When the gas-phase ion-pair formation e⁻ + SnBr2 → SnBr⁺ + Br⁻ + e⁻ is calculated with r²SCAN-D4//ωB97X-D3(BJ) (remark: not checked against measurements), the 0 K thermochemical threshold energy is 7.25 eV.
When Al(C2H5)3Cl* + TiCl3* → Al(C2H5)2Cl* + Ti(C2H5)Cl3* on Al3Ti(110) (Al termination) is calculated with harmonic transition-state theory on RPBE//rev-vdW-DF2, the 200 °C forward rate constant per site at unit coverages, log10(k/s⁻¹) is 3.3, the 300 °C forward rate constant per site at unit coverages, log10(k/s⁻¹) is 4.7, the 400 °C forward rate constant per site at unit coverages, log10(k/s⁻¹) is 5.8 and the log10 of the backward rate constant in site⁻¹ s⁻¹ at 300 °C and unit coverages is 4.0.
When an O atom (bonded to 2 In and 2 Zn; 3.53 Å from the defect) at an O vacancy holding two H (charge +2; as one H on metal and a hydroxyl; the missing O was bonded to 1 In, 1 Ga and 1 Zn; nearest metals In at 2.0 Å, Ga at 2.0 Å, Zn at 2.5 Å, Zn at 2.9 Å and Ga at 2.9 Å) in InGaZnO4 quenched into the amorphous state at 3 K ps⁻¹ is calculated with LAK on r²SCAN geometries (remark: such values missed their lab check; a learned potential made the glass), the ¹⁷O QCC (C_Q) is 2.38 MHz.
We ran PW6B95-D3(BJ)//ωB97X-D3(BJ) on the gas-phase reaction MoO2Br2 + Si(O)(OSiH3)2 → MoO2(OSiBr(OSiH3)2)Br (second reactant: a molecular model of a silanone, which is an Si=O; surface modeled: silica) (remark: not checked against measurements) and found that its H(products) − H(reactants) at 298 K is -267.9 kJ/mol.
When (cyclopentadienyl)tris(dimethylamido)hafnium adsorbed on amorphous Si3N4 surface with 4.3 F atoms and 4.3 NH groups per nm² (lateral cell area 1.16 nm², under 10 Pa of gas) is calculated with transition-state theory on ωB97M-V//r²SCAN+rVV10 (remark: not checked against measurements; one patch of a glass that a learned potential made; the adsorbed molecule has a nearly broken bond; the slab has a lower form), the log10 of the equilibrium site occupancy (fraction of sites) by the intact molecule at 250 °C, neglecting reactions is -7.0.
When the reaction CHF=CH(g) → CHFC(g) + H(g) (parent molecule: 2-fluorovinyl radical) is calculated with B2GP-PLYP-D3(BJ)//ωB97X-D3(BJ) (remark: not checked against measurements), the bond cleavage energy at 0 K is 4.07 eV.
We ran r²SCAN-D4//ωB97X-D3(BJ) on the gas-phase dissociation CoCl2(C2H4) → CoCl2 + C2H4 (remark: not checked against measurements) and found that its bond cleavage energy at 0 K is 0.66 eV.
When the reaction I(g) → I(surface) on initially bare Al(111), after adsorbing 3.6 I per nm² (0.83 nm² cell) is calculated with rev-vdW-DF2//r²SCAN+rVV10 (remark: r2SCAN+rVV10 missed its lab check), the mean energy change of the reaction on going from zero to this coverage is -2.52 eV.